First-principles data

Calculations on Si at the Σ11 (113)[1-10] symmetric tilt grain boundary in fcc Ir (1.17 solute atoms per nm²) with RPBE (remark: the same calculation in r2SCAN missed its lab check) yield a segregation energy from its most stable site in bulk Ir (negative if bound) (most stable site) of -0.52 eV.